crystal	space group	case	method	remark	result
α-quartz silica	P3₂21	substitutional Cd on the Si site, lowest-energy configuration for each charge state	HSEsol	not checked against measurements	trace of the relaxation volume tensor for q = -2, E_F at the VBM 22.3 Å3; trace of the relaxation volume tensor for q = -2, E_F at the CBM -11.1 Å3; linear strain dependence of the formation energy under in-plane biaxial tension on (001), defect charge -2, Fermi level pinned at the valence band edge -100 meV/%; strain derivative of the defect formation energy for uniaxial stress along [100] (tensile strain positive), charge state -2, E_F at the VBM, minimum over defect orientations -67 meV/%; max ∂E_form/∂ε for [100] uniaxial stress, tension positive, maximum taken over orientations, charge state q = -2, ε_F = VBM 1 meV/%
bare, unpassivated NiSi(010) (space group No. 62, Pnma setting, b shortest)	-	Mo atom (in Cl3MoO; bonded to O and 3 Cl, and to Si of the surface) of reacted MoOCl4 (split into Cl3MoO (on Ni and Si) and Cl (on Si)), surface concentration Γ = 0.89 nm⁻²	PBEsol ΔSCF on r²SCAN+rVV10 geometries	not checked against measurements; the thin slab distorts; the surface is metastable, as it has a lower form; other products may be lower; less sure for a transition metal in a compound	Mo 3d5/2 binding energy shift vs. gaseous MoOCl₄ (reference Mo bonded to O and 4 Cl) after adding the work function of the surface without the adsorbate -6.34 eV
the gas-phase dissociation ZnMe(OH) → ZnMe + OH	-	-	PBE0-D3(BJ)//ωB97X-D3(BJ)	not checked against measurements	ΔE_diss(0 K) 4.21 eV
hydroxylated m-ZrO₂(1̄11) with 4.5 × 10¹⁴ bridging OH/cm²	-	reaction O-H* + Hf(NMe2)4 → O-Hf(NMe2)3* + HNMe2 (Hf(NMe2)4 = tetrakis(dimethylamido)hafnium), in-plane cell area 1.33 nm²	HSE06-D3(BJ)//r²SCAN+rVV10	r2SCAN+rVV10 missed its lab check on barriers; includes a rearrangement of the surface	surface reaction barrier starting from the adsorbed state 0.47 eV
single F-for-O substitution in an amorphous InGaZnO₄ model obtained by cooling at 3 K ps⁻¹	-	O site, original bond lengths 1.97 Å (Zn) and 2.10, 2.27, 2.45 Å (In), Fermi energy at the CBM, relative to ½F₂ and ½O₂	HSE06 hybrid DFT	a learned potential made the glass; not checked against measurements; one site in one model; includes a lasting rearrangement of the glass	formation energy in charge state -1 -0.30 eV
vacancy of W beside O on Se's site in free-standing monolayer 2H-WSe2	-	-	r²SCAN+rVV10 + spin-orbit coupling	such values missed their lab check	(0/+1) CTL above the VBM -0.26 eV; donor ionization energy (0/+1) 1.67 eV; (+1/0) transition level referenced to vacuum -5.35 eV; acceptor ionization energy (-1/0) 0.64 eV; (-1/0) CTL below the CBM 0.77 eV; (0/-1) transition level referenced to vacuum -4.44 eV
SiH4 adsorbed on amorphous Si2N2O with 1.7 NH2, 3.4 OH and 3.4 NH per nm²	-	coverage 0.85 per nm², intact	ωB97M-V//r²SCAN+rVV10	not checked against measurements; one small patch, and a learned potential made the glass; the surface is metastable, as it has a lower form	adsorption energy E_ads (negative = exothermic) -0.34 eV
unsupported (111) nanosheet comprising 5 cationic layers of m-Hf₀.₅Zr₀.₅O₂ (P21/c)	-	alternating Hf and Zr planes, 5 H₂O adsorbed per 49 Å² cell on each surface	r²SCAN+rVV10	not checked against measurements; some molecules are loosely bound and turn easily; sensitive to the arrangement of H	average net cation charge from Bader analysis in cation layer 1, counted from the termination with the higher vacuum level 2.67 e; average net cation charge from Bader analysis in cation layer 2, counted from the termination with the higher vacuum level 2.66 e; average net cation charge from Bader analysis in cation layer 3, counted from the termination with the higher vacuum level 2.66 e; average net cation charge from Bader analysis in cation layer 4, counted from the termination with the higher vacuum level 2.66 e; average net cation charge from Bader analysis in cation layer 5, counted from the termination with the higher vacuum level 2.68 e
AlB2-type scandium diboride	P6/mmm	-	r²SCAN + spin-orbit coupling	not checked against measurements	S_F, summed over both spins 28.9 Å⁻²; ⟨v_F⟩ 6.71 ×10⁵ m/s; Fermi-level DOS per atom 0.282 states/(eV atom)
the reaction Ti(CH3CH(CH3)O)2* → Ti(CH3CH(CH3)O)* + CH3CH(CH3)O* on N/Ti-terminated TiN(100)	-	-	r²SCAN+rVV10//rev-vdW-DF2	the same calculation in rev-vdW-DF2 missed its lab check	energy barrier for the surface reaction from the adsorbed initial state 2.17 eV
wet-etch reaction in which aqueous OH⁻ breaks the Si-Si bond of silicon modeled as a SiH₂(OH)-SiH(SiH₃)₂ cluster	-	explicit solvation by 3 extra waters, 1 molar etchant, direct channel, not via an adduct	r²SCAN-D4/SMD//B3LYP-D4	this method missed its lab check	ΔG_RC relative to isolated reactants (T = 25 °C) -20.2 kJ mol⁻¹; Gibbs free energy of TS1 (Si–O formation, Si–Si cleavage and H transfer) relative to the separated reactants at 25 °C 47.2 kJ mol⁻¹; G(intermediate) − G(separated reactants) at 25 °C (bond broken, new group on the center) -31.8 kJ mol⁻¹; G_rel of the 2nd TS (H transfer, 25 °C, reference: reactants at infinite separation) -31.8 kJ mol⁻¹; Gibbs free energy of the product complex relative to the separated reactants at 25 °C -92.7 kJ mol⁻¹
the reaction AlH(Cp)* → Al(Cp)* + H* on Al/Co-terminated CoAl(110)	-	-	rev-vdW-DF2	-	r(Al···H) of the scissile bond in the transition structure 2.36 Å; TS imaginary mode frequency with a frozen slab (absolute value) 246 cm-1; q_Bader(ads) at the TS -0.35 e; ZPE correction to E_a,fwd -0.02 eV
monoclinic HfO2	P21/c	Te on O's site, on the O site with 4 Hf neighbours at a mean 2.20 Å, net spin 1 μB at charge +5 and 0 μB at charge +4, in a metastable form at charge +4	HSE06 hybrid DFT	it has rearranged away from the named sites; one charge is never the lowest (negative U); an unsure charge correction	(+4/+5) CTL above the VBM 1.15 eV; (+4/+5) CTL below the CBM 4.57 eV
dissociative electron attachment to gas-phase OsOF₃ yielding F⁻ and OsOF₂	-	-	CCSD(T)//ωB97X-D3(BJ)	not checked against measurements; some of this molecule's thresholds have a large triples correction	thermochemical reaction threshold ΔE(0 K) 0.16 eV
SiC	F-43m	in shear on (111) along [-1-12], other stresses relaxed	r2SCAN meta-GGA	-	small-strain shear modulus 166 GPa
H loss from adsorbed Mo(NH₃)Br₄ to give Mo(NH₂)Br₄* and H* on β-Mo₂N(001) with Mo/N termination	-	-	harmonic transition-state theory on rev-vdW-DF2	this method missed its lab check on barriers	log10 of the forward rate coefficient in s⁻¹ at 200 °C 1.0; log10 of the forward rate coefficient in s⁻¹ at 300 °C 2.9; log10 of the forward rate coefficient in s⁻¹ at 400 °C 4.3; log₁₀(k_−1/s⁻¹), reverse step, per site with θ = 1 for each reacting adsorbate, T = 300 °C -0.1
O vacancy with added 2 H near the interface of orthorhombic Hf0.5Zr0.5O2(100) on amorphous SiO2	-	located 0.3 Å inside the orthorhombic Hf₀.₅Zr₀.₅O₂ layer from interface 1	TASK	one site in one model; a metastable level in HSE06; includes a wider rearrangement of the stack; the same calculation in HSE06 missed its lab check	thermodynamic transition level (+2/+1) with respect to the valence band maximum of orthorhombic Hf₀.₅Zr₀.₅O₂ 4.33 eV; thermodynamic transition level (+1/0) with respect to the valence band maximum of orthorhombic Hf₀.₅Zr₀.₅O₂ 2.69 eV
polar orthorhombic (Pca21) ZrO2 with Ca on 3.12% of the cation sites and compensating vacancies on 1.56% of the O sites	-	(111) film at +3% biaxial strain, one quasi-random Zr31CaO63 cell	r²SCAN+rVV10	not checked against measurements	calculated VBM–CBM gap (counting any defect levels) 3.99 eV
Si(100)-(2×1), with one H on each dimer atom	-	butylphosphonic acid adsorbed, 1.18 nm² cell	transition-state theory on rev-vdW-DF2//r²SCAN+rVV10	not checked against measurements	log10 k_des (k_des in s⁻¹) for desorption of the intact molecule at 150 °C 12.0
monoclinic Hf₀.₅Zr₀.₅O₂, space group P21/c, with Ti substituted on 12.5% of the cation sublattice	-	in-plane lattice fixed to the polar phase's (111) plane at 0% biaxial strain, most stable orientation of this phase, one Hf₁₄Zr₁₄Ti₄O₆₄ special quasirandom structure	r²SCAN+rVV10	the monoclinic phase is strongly distorted	V/N_cation 34.65 Å3; average in-plane normal stress, (σ_1 + σ_2)/2, tension positive 2.4 GPa
CH₃C(CH₂)N on the Co/Si-terminated (100) surface of CoSi	-	-	RPBE//rev-vdW-DF2	the same calculation in rev-vdW-DF2 missed its lab check	energy of formation from CH₄(g), NH₃(g) and H₂(g) 3.80 eV
CF₂ on the (111) face of fluorinated bixbyite In₂O₃ with 3.4 bridging F/nm²	-	undissociated, 0.56 molecules/nm²	RPBE-D3//r²SCAN+rVV10	not checked against measurements; electrons probably enter the slab's conduction band, so it's sensitive to the cell and method; at best metastable, as a reacted form is lower in r2SCAN+rVV10; a bond of the surface opens	adsorption energy E_ads (negative = exothermic) -2.31 eV
orthorhombic Pca2_1 ZrO₂ with Gd and Si on 6.25% and 3.12% of the cation sites and compensating V_O on 1.56% of the O sites	-	0 GPa, one Zr₂₉Gd₂SiO₆₃ quasirandom supercell, spatially uniform +P to −P switching, cross-plane oxygen motion through Pbcm	r2SCAN meta-GGA	the same calculation in r2SCAN+rVV10 missed its lab check; real films switch at far lower fields	intrinsic coercive field from the maximum slope of the switching path, forward 16.5 MV/cm; intrinsic switching field from the maximum slope of the energy path, backward 18.8 MV/cm
H at the Mo(110)/TiN(111) coincidence interface with Ti-terminated TiN	-	one impurity atom per 0.98 nm², near-coincidence match of 14:13 surface cells, in-plane rotation 0.8°, misfit accommodated by straining TiN 0.2% and -2.7%	r2SCAN meta-GGA	not checked against measurements; an idealized interface, with no sites tried inside the TiN	lowest segregation energy, referenced to an interstitial site in bulk Mo (negative values favour segregation) -1.05 eV
a-InGaO (In:Ga = 3:1)	-	O atom (of those within 4 Å) whose 1s level changes most at an O vacancy holding one H (charge +1)	r2SCAN meta-GGA	such values missed their lab check; a learned potential made the glass; some sites include a lasting rearrangement of the glass	mean magnitude of the ¹⁷O quadrupolar coupling constant C_Q over 12 sites 3.74 MHz; lowest absolute value of C_Q(¹⁷O) across 12 sites 1.58 MHz; unsigned ¹⁷O QCC (C_Q), max. over 12 sites 6.83 MHz; 1σ spread in the magnitude of C_Q(¹⁷O) across 12 sites 1.59 MHz; average absolute ¹⁷O quadrupole coupling constant C_Q for the 3 sites where O is bonded to 2 In and 1 Ga 4.39 MHz; size of the quadrupole coupling C_Q of ¹⁷O (mean over the 4 sites where it's bonded to 4 In) 2.65 MHz
tetragonal (P42/nmc) ZrO₂:Nd with Nd at a cation-site fraction of 6.25% and compensating V_O at an O-site fraction of 1.56%	-	zero pressure, one Zr₃₀Nd₂O₆₃ SQS	r²SCAN+rVV10	-	V/N_cation 34.03 Å3
gaseous triethylantimony (SbEt3)	-	C atom (bonded to 2 H, C and Sb; one of 3 alike), isolated molecule	r²SCAN+rVV10	-	C–H bond length 1.09 Å; interatomic distance between bonded C atoms 1.52 Å; C–Sb bond length 2.18 Å
CHNH₂(ads) → NH₂(ads) + CH(ads) on NbSi₂(101̄2) with Si termination	-	-	harmonic transition-state theory on rev-vdW-DF2	this method missed its lab check on barriers; the surface itself rearranges	log10 of the forward rate coefficient in s⁻¹ at 200 °C 3.7; log10 of the forward rate coefficient in s⁻¹ at 300 °C 5.4; log10 of the forward rate coefficient in s⁻¹ at 400 °C 6.6
gas-phase protolysis Ti(N(CH3)2)4 + NH3 → Ti(N(CH3)2)3(NH2) + HN(CH3)2	-	-	ωB97M-V//ωB97X-D3(BJ)	this method missed its lab check on transition metals' reaction enthalpies	H(products) − H(reactants) at 298 K 10.5 kJ mol⁻¹; ΔG of reaction at 100 °C and 1 bar -4.2 kJ mol⁻¹; ΔG of reaction at 200 °C and 1 bar -8.9 kJ mol⁻¹; ΔG of reaction at 300 °C and 1 bar -13.8 kJ mol⁻¹; ΔG of reaction at 400 °C and 1 bar -18.8 kJ mol⁻¹
one lead atom on free-standing monolayer 1H-WSe₂ with one tungsten vacancy	-	-	HSE06+rVV10 on r²SCAN+rVV10 geometries	the same calculation in r2SCAN+rVV10 missed its lab check	maximum binding energy over all sites, relative to the free atom (positive = bound) 4.14 eV; E_TS (through-sheet penetration, free atom = 0) -2.49 eV; relative energy of the deepest site (zero: adatom on pristine sheet) -3.19 eV; E_TS for penetration vs. adatom on the pristine sheet -1.54 eV
thermal AB-cycle ALD of MoSi₂ (A = MoO₂Br₂, B = SiH₂I₂) on Si-terminated tetragonal MoSi₂(112)	-	doses: 10 Pa for 2 s then 100 Pa for 10 s, with 5 s purges	a mean-field microkinetic model on rev-vdW-DF2 (worse than guessing on published processes)	this model missed its lab check; some by-products' volatility is assumed; saturation is unsure, as dense layers rebuild the surface; no growth of MoSi2, with solid SiO2 favoured; that may be false, as this functional puts deposition too far uphill	net per-cycle Mo growth at 100 °C 0.00 atoms/nm²; net per-cycle Si growth at 100 °C 0.00 atoms/nm²; net per-cycle Mo growth at 200 °C 0.00 atoms/nm²; net per-cycle Si growth at 200 °C 0.00 atoms/nm²; net per-cycle Mo growth at 400 °C 0.00 atoms/nm²; net per-cycle Si growth at 400 °C 0.00 atoms/nm²
amorphous indium gallium zinc oxide (In:Ga:Zn = 1:3:6 in atomic ratio) with interstitial hydrogen	-	charge state -1, OH group bound to Ga (1.88 Å) and Zn (2.03 Å) through O, H···O distance to the next O 1.96 Å	r2SCAN meta-GGA	a learned potential made the glass; this method's wavenumbers just missed their lab check	O-H stretching mode frequency (harmonic) 3355 cm-1; length of the O–H bond 0.985 Å; net charge on H by Bader partitioning 0.60 e